hydroxylated monoclinic HfO₂(-111), 2.3 terminal and 2.3 bridging OH groups per square nanometre, recoil ejection of Hf from the surface, kick along the outward normal to the Hf atom, which has 6 Hf-O bonds to the surface and lies 2.28 Å below the highest atom, 1.31 nm² cell at 0 K by RPBE on r2SCAN geometries (remark: not checked against measurements) → unrelaxed removal energy of neutral Hf (all atoms fixed) 22.16 eV
initially bare Si(100), with buckled dimers (p(2×2)), then modified (added HBr: 6.8 per nm²), recoil ejection of SiHBr2 from the surface, kick along the outward normal to the group SiHBr2 as a whole, which has 1 Si-Si bond to the surface and whose Si lies 1.29 Å below the highest atom, 1.18 nm² cell at 0 K by PBEsol on r2SCAN geometries (remark: the same calculation in r2SCAN missed its lab check on differences between elements' cohesive energies) → frozen-fragment dissociation energy for loss of neutral SiHBr₂ 2.80 eV
(100)-oriented copper with 7.9 × 10¹⁴ chlorine atoms/cm² added to its bare surface, recoil ejection of Cl from the surface, kick along the outward normal to the Cl atom, which has 4 Cl-Cu bonds to the surface and is outermost, 1.01 nm² cell at 0 K by RPBE on r2SCAN geometries (remark: the same calculation in r2SCAN missed its lab check on differences between elements' cohesive energies) → unrelaxed removal energy of neutral Cl (all atoms fixed) 2.56 eV
(111)-oriented aluminum with 10.9 × 10¹⁴ chlorine atoms/cm² added to its bare surface, recoil ejection of Cl from the surface, kick along the outward normal to the Cl atom, which has 1 Cl-Al bond to the surface and is outermost, 0.83 nm² cell at 0 K by RPBE on r2SCAN geometries (remark: the same calculation in r2SCAN missed its lab check on differences between elements' cohesive energies) → unrelaxed removal energy of neutral Cl (all atoms fixed) 4.68 eV